Simulation summary

## RbTlCdS3 (Cc), temperature: 300
r²SCAN+rVV10 results
largest principal value of the r2SCAN BTE lattice thermal conductivity tensor at 300 K: 0.56 W/m·K
mean κ_lat at 300 K with no phonon–isotope scattering (r2SCAN phonon BTE): 0.47 W/m·K
relative weight of four-phonon processes in the scattering of heat-conducting phonons at 300 K (r2SCAN Boltzmann transport): 20.2 %
phonon MFP at 50% of cumulative κL at 300 K from the Boltzmann transport equation with r2SCAN: 21.7 nm
aa component of the lattice thermal conductivity tensor at 300 K (BTE with r2SCAN force constants): 0.54 W/m·K
lattice thermal conductivity along the b axis at 300 K (BTE, r2SCAN): 0.56 W/m·K

## MgNiO3 (R-3)
r²SCAN+U+rVV10, without spin-orbit coupling, at 300 K results
electron density-of-states effective mass: 18.55 m0
valence-band DOS effective mass: 14.87 m0

## orthorhombic As2Zn (No. 20)
r2SCAN results
magnetic moment per atom: 0.00 μB per atom

## orthorhombic P2SSc2Y (No. 71)
PBEsol results
mass per unit volume: 3.96 g cm⁻³
N(EF): 0.26 per eV per atom

## tetragonal MnO4Pb2 (No. 135)
r2SCAN results
K0: 73 GPa

## orthorhombic Ca2In2O5 (No. 62)
r2SCAN results
largest principal value of the r2SCAN BTE lattice thermal conductivity tensor at 300 K: 4.35 W/m·K
ratio of lattice thermal conductivity to coefficient of linear thermal expansion at 300 K (r2SCAN): 0.47 MW/m

## orthorhombic BC14NSi16 (No. 25), carriers: holes
HSE06 with spin-orbit coupling where it matters, at 300 K results
m*_DOS,h (HSE06): 1.05 m0

## Sc4Zr2Tc3Al3 (P-3m1), (01-11) surface
r2SCAN results
surface energy γ: 1.92 J/m2

## cubic Be3O13Si3Zn4 (No. 218), temperature: 300
Boltzmann equation in r²SCAN results
orientation-averaged phonon thermal conductivity at 300 K from r²SCAN Boltzmann transport calculations: 18.77 W/m·K
smallest principal value of the lattice thermal conductivity tensor at 300 K from the Boltzmann transport equation with r²SCAN: 18.77 W/m·K
κph anisotropy ratio (max/min, 300 K, r2SCAN-BTE): 1.00
average phonon linewidth-to-frequency ratio at 300 K from the Boltzmann transport equation with r2SCAN: 1.10 %
off-diagonal fraction κOD/κL at 300 K (BTE, r2SCAN): 3.00 %

## orthorhombic HfSbTaW (No. 63)
r²SCAN+rVV10 results
mass per unit volume: 14.50 g cm⁻³
decomposition energy (negative if stable): 133 meV/atom
cohesive energy: 6.80 eV per atom
N(EF): 0.31 per eV per atom

## triclinic NNbO3Zr (No. 2)
DD-RSH-CAM with spin-orbit coupling results
computed bandgap energy: 3.56 eV

## tetragonal Ga8Sn3Te17 (No. 75)
r²SCAN+rVV10 results
mass per unit volume: 5.80 g cm⁻³
decomposition energy (negative if stable): 34 meV/atom
cohesive energy: 3.07 eV per atom

## Zr2MnCo4SnSb2 (P3m1)
r2SCAN results
remark: the magnetic order is undecided
maximum local magnetic moment: 3.65 Bohr magnetons
μ0M: 0.35 T
absolute spin polarisation at the Fermi level: 100 %
lowest energy among non-FM spin configurations, referenced to FM: 0.0 meV per magnetic atom

## YCuO3 (Pnma)
r²SCAN+U results
mass per unit volume: 6.17 g cm⁻³
decomposition energy (negative if stable): 61 meV/atom

## monoclinic B12Li5Si2 (No. 11)
r2SCAN results
magnetic moment per atom: 0.00 μB per atom

## orthorhombic BaO7Te2Ti (No. 40)
DD-r²SCANH with spin-orbit coupling results
minimum direct energy gap less the fundamental gap with the dielectric-dependent hybrid DD-r²SCANH: 0.13 eV